DFT results

Compound & System & Theory & Remark & Result \\
\hline
cluster of 3 Au atoms on the clean β-Si$_3$N$_4$(0001) surface & most stable structure that is 3D or stands on the surface & r²SCAN+rVV10 & the surface is metastable, as it has a lower form & shortest Au-Au distance in the cluster 2.51 Å; shortest bond length to surface N 2.08 Å; net Bader charge of the cluster -0.40 e; sum of the Hirshfeld spin moments of the cluster atoms 0.5 μB; cluster/support interaction energy with the isolated cluster kept at its adsorbed geometry (positive for attraction) 5.61 eV \\
missing O atom near the interface of amorphous HfO$_2$ with amorphous InGa$_3$Zn$_2$O$_8$ & 1.0 Å into the amorphous HfO2 from interface 1, total charge 0, reaction: the O vacancy + H2 → 2 H on its cations & r²SCAN+rVV10 & one path at one site in one model; the H2 is bound to the site; not checked against measurements & E$_{TS}$ − E$_{FS}$ 1.55 eV \\